Formula  Space group  Case  Method  Result
Fr4InSbCl12  #123  Sb-121 Moessbauer spectrometry  r²SCAN+rVV10  Sb Mössbauer isomer shift with respect to InSb 4.59 mm/s; Sb quadrupole coupling constant 0.35 mm/s; antimony electric field gradient (Vzz) -0.79 ×10²¹ V/m²; Sb quadrupolar asymmetry parameter ηQ 0.00
La2O2(O2)  #71  -  r2SCAN  conduction-band density-of-states effective mass 1.9 mₑ; conduction band effective density of states Nc at 300 K 6.5e+19 per cm³; E_CB2 − E_CB1 1.09 eV; mh 1.8 mₑ; density of states effective mass of holes 1.8 mₑ; Nv at 300 K 6.1e+19 per cm³
LaYB12  #123  -  r2SCAN  real dielectric function ε1(633 nm) 1.9; imaginary part of the dielectric function at 633 nm 1.2
TlAgMnBr6  #149  -  r²SCAN+U+rVV10  Mn quadrupolar coupling magnitude 3.79 MHz; highest Mn NQR frequency 1.14 MHz; bromine electric field gradient (Vzz) 31.6 ×10²¹ V/m²; Br quadrupolar asymmetry parameter ηQ 0.72; Br quadrupolar coupling magnitude 236 MHz; highest Br NQR frequency 128 MHz
Ru2In2Ga  #127  -  r2SCAN  minimum ruthenium–gallium bond distance d_min 2.49 Å; minimum ruthenium–indium bond distance d_min 2.72 Å
Sr6ScGa(BO3)6  #148  -  r2SCAN  B 2p electron count per atom (filled states) 1.0; mean energy of the filled boron 2p states measured from the valence band edge -4.06 eV; O 2p electron count per atom (filled states) 5.0; mean energy of the filled oxygen 2p states measured from the valence band edge -2.34 eV
Ca2Au4ZnGe3  #115  -  r2SCAN  DOS at EF with SOC 0.39 per eV per atom
BaMgPt2Si2  #164  -  r2SCAN  optical absorption per unit volume of a small spherical particle in water between 400 and 700 nm 25 μm²/μm³; optical absorption per unit volume of a small spherical particle in water between 700 and 1350 nm 4.7 μm²/μm³